Calculated properties

crystal & system & method & remark & shift in adsorption energy vs. the clean surface (positive if weaker) [eV] \\
\hline
Al(CH3)3 adsorbed on Ru(0001) precovered with 2.5 acac per nm² & 1.59 nm² cell, acac: acetylacetonate & rev-vdW-DF2 & this method missed its lab check on clean surfaces; an adsorbed state may be short-lived; the clean surface's cell may differ in width; it binds differently on the clean surface & 0.82 \\